Computed values

| Compound | Method | Remark | κ_AF(300 K) [W m-1 K-1] | 300 K thermal diffusivity [mm²/s] |
|---|---|---|---|---|
| a-ZrO2 | r2SCAN+rVV10 | a learned potential made the glass; this method failed its lab check; its conductivities tend to be low | 1.07 | 0.420 |